| crystal | symmetry | case | theory | remark | result |
|---|---|---|---|---|---|
| O/Ru(0001) at θ = 1/4 ML, hcp hollow sites, (2×2) | - | band of the antisymmetric Ru-O stretch of O bonded to three Ru and Si (one mode per cell) at the reacting site after the step SiMe3(NMe2) → SiMe3* + NMe2*, 1.0 nm² cell | r2SCAN+rVV10 | the product may have lower forms | mean length of the stretching bonds 2.200 Å; Cartesian force constant between the bond's two atoms (along the bond) 1.9 eV/Å²; share of the named motion in the band 74 % |
| α-quartz SiO2 | P3221 | C on Si's site next to a vacancy of O, net spin 0 μB at charge +2 and 1 μB at charge +1, in a metastable form at charge +1 | HISS | one charge is never the lowest (negative U); an unsure charge correction; other motions may carry the capture; such barriers missed their lab check, and real ones can be far lower | Marcus capture barrier (electron capture at charge +2) 0.20 eV |
| dissociative ionization of gaseous Ge(CHMe2)Cl3 by electron impact, giving neutral GeCl3, the 2-propyl cation and 2 outgoing electrons | - | - | CCSD(T)//ωB97X-D3(BJ) | not checked against measurements | thermochemical threshold energy at 0 K 10.71 eV |
| β-Si3N4(0001) surface with 6.0 NH2 and 6.0 NH groups per nm² | - | C atom (in a molecule with no bond to the surface; bonded to 2 H, N and C; one of 4 alike) of intact adsorbed Zr(NEtMe)4, coverage 0.67 per nm² | HSE06 ΔSCF on r2SCAN+rVV10 geometries | its lab check passed, but had no case like this | core-level C 1s binding energy (from the vacuum level of the adsorbate-free surface, calibrated to one measured line) 290.23 eV |
| Ta24Ti36N40 in the amorphous state | - | melt-quenched, atoms at rest | LDA + Kubo-Greenwood on PBEsol geometries | the same calculation in r2SCAN missed its lab check on glasses; a learned potential made the glass | residual resistivity 206 μΩ cm |
| reaction SiH2I2* → SiH2I* + I* on Si-terminated tetragonal MoSi2(112) precovered with 2.4 (CH3)3CN per nm² | - | 1.65 nm² cell | harmonic transition-state theory on optB88-vdW//rev-vdW-DF2 | the same calculation in rev-vdW-DF2 missed its lab check on clean surfaces' barriers | log10 of the forward rate constant in s⁻¹ (200 °C) 7.0; log10 of the forward rate constant in s⁻¹ (300 °C) 7.9; log10 of the forward rate constant in s⁻¹ (400 °C) 8.6; log10 of the backward rate constant in s⁻¹ (300 °C, per site at unit coverages) -0.7 |
| clean β-Ga2O3(010) | - | ordered monolayer of the carboxylic acid C13H26O2 (R-COOH → RCOO* + H*, R = dodecyl, H* on a surface anion), 4.37 molecules per nm², 3 per cell | BEEF-vdW on rev-vdW-DF2 geometries | not checked against measurements; the uncoated surface has a lower, rebuilt form | reaction energy per molecule (from the uncoated surface and the gas, negative if favourable) -2.81 eV |
| the reactant complex of the gas-phase ligand exchange InF3 + Si(CH3)3(N(CH3)2) → In(N(CH3)2)F2 + SiF(CH3)3 | - | singlet | ωB97X-D3(BJ) | - | In-F distance (bond that the reaction breaks) 1.96 Å; In-F Mayer bond order (bond that the reaction breaks) 0.78; Si-N distance (bond that the reaction breaks) 1.82 Å; Si-N Mayer bond order (bond that the reaction breaks) 0.82; In-N distance (bond that the reaction forms) 2.21 Å; In-N Mayer bond order (bond that the reaction forms) 0.44 |
| aqueous oxidation of the Si-H bond of an edge SiH-H group on an H-capped ten-atom silicon cage modelling the Si(100) face, by H2O2 with HCl | - | 3 further explicit waters, etchant at 1 mol/L, its parts already together, one-step oxidation | ωB97M-V/SMD//B3LYP-D4 | this method missed its lab check; probably too high, as this functional overestimates saddles with a long O-O bond | Gibbs energy barrier at 25 °C (largest rise from the reactants or any minimum reached first) 140.4 kJ/mol; log10 of the Eyring rate per bond in s⁻¹ (25 °C, 1 mol/L of preassociated etchant) -11.8 |
| amorphous InGaZnO4 with 6.9 OH/nm² | - | band of the bend of OH bonded to two Zn (mixed with the bend of OH bonded to Ga; the higher in wavenumber of 2 such; one mode per cell) at the reacting site before the step O-SiH3* + H2O → O-SiH2(OH)* + H2 (earlier: SiH3(NiPr2) binds at O-H and loses NiPr2 as HNiPr2), 1.2 nm² cell | r2SCAN+rVV10 | such values missed their lab check in r2SCAN+rVV10; one small patch, and a learned potential made the glass | harmonic wavenumber 854 cm-1 |
| Al diffusion along the Σ19 (331)[1-10] symmetric tilt grain boundary in fcc Cu | - | - | RPBE | the same calculation in r2SCAN missed its lab check | migration barrier of the pair of substitutional Al and a vacancy on Cu sites (along [1-10]) 0.38 eV; migration barrier of the pair of substitutional Al and a vacancy on Cu sites (along [11-6]) 0.44 eV; migration barrier of the Al interstitial or interstitialcy (along [1-10]) 0.40 eV; migration barrier of the Al interstitial or interstitialcy (along [11-6]) 0.53 eV |
| NbAs | I4_1md, #109 | unsupported (001) film with a thickness of 2.95 nm, made, 20 atomic layers, unlike faces with the top one Nb-terminated, with 8.3 H atoms/nm² adsorbed in an ordered layer on the top face, in a competing nonmagnetic state | DFT (r2SCAN) | not checked against measurements; its moments are unsure; functionals differ widely on its moments; not relaxed again in its lowest spin state; another spin state competes; the magnetic state may be spurious | ballistic conductance per cross-sectional area (300 K, current along the less conductive in-plane <100> axis of the usual state) 0.195 ×10¹⁵ S/m²; ballistic conductance per cross-sectional area (300 K, current along the more conductive in-plane <100> axis of the usual state) 0.229 ×10¹⁵ S/m² |
| PdSi | Pnma, #62 | MnP-type structure, axes b < a < c, in tension along [001], other stresses relaxed | DFT (r2SCAN) | - | lowest phonon frequency (over a small supercell's wavevectors without the translations, negative if imaginary, at 12.5% tensile strain) 1.81 THz |
| a-InZnO (In:Zn = 1:2) | - | O atom (bonded to 1 In and 3 Zn at 1.95 to 2.09 Å), defect-free, quenched sample 4 | r2SCAN with semicore states | such values missed their lab check; a learned potential made the glass | quadrupole coupling C_Q of ¹⁷O 1.00 MHz |
| reaction 5 TiCpCl3(g) + 27 SiHCl3(g) → Ti5Si3(s) + 24 SiCl4(g) + 5 CpH(g) + 11 H2(g) | - | - | CCSD(T) with measured sublimation enthalpies and rev-vdW-DF2's formation energy of the solid | - | reaction enthalpy at 298 K 5.18 eV |
| gas-phase protolysis SiH(N(CH3)2)3 + HI → SiI(N(CH3)2)3 + H2 | - | - | transition-state theory with Eckart tunneling on r2SCAN-D4//ωB97X-D3(BJ) | the same calculation in ωB97M-V missed its lab check on rates; a far lower saddle may exist | log10 of the rate constant in cm³ molecule⁻¹ s⁻¹ (100 °C, high-pressure limit) -26.8; log10 of the rate constant in cm³ molecule⁻¹ s⁻¹ (200 °C, high-pressure limit) -24.1; log10 of the rate constant in cm³ molecule⁻¹ s⁻¹ (300 °C, high-pressure limit) -22.3; log10 of the rate constant in cm³ molecule⁻¹ s⁻¹ (400 °C, high-pressure limit) -21.0 |